Simulation summary

| formula | symmetry | method | result |
|---|---|---|---|
| tetragonal InMg₃Pd₄ | I4/mmm | r²SCAN | shear modulus 28.8 GPa; Young's modulus 79.6 GPa; Poisson ratio 0.38; density 7.88 g/cm³; hydrostatic bulk modulus 112 GPa; universal anisotropy index 8.6 |
| trigonal Fe₂Ni | P3̄m1 | r²SCAN | site moments (Fe) 2.87 μB; site moments (Ni) 0.97 μB |
| tetragonal ordered LaSb₀.₈P₀.₂ | I4/mmm | r2SCAN+rVV10 | volume 33.4 Å³ per atom |
| monoclinic F₂O₆Rb | C2/m | HSE | calculated band gap 0.09 eV |